Ag₆Au₂Te₃Se (R3) | PET-OMat-S (machine-learned potential) | volume per atom 25.3 Å3/atom
RbAlSe₂ (R3̄m) | DFT (PBEsol) | softest optical mode frequency at q = 0 (negative if unstable) 71.38 cm⁻¹ | average electronic part of the relative permittivity 6.201 | average lattice thermal conductivity at 300 K 2.603 W m⁻¹ K⁻¹ | basal-plane (⊥ c) lattice thermal conductivity at T = 300 K 2.917 W m⁻¹ K⁻¹ | c-axis lattice thermal conductivity at 300 K 1.974 W m⁻¹ K⁻¹ | average lattice thermal conductivity of the isotopically pure crystal at 300 K 2.629 W m⁻¹ K⁻¹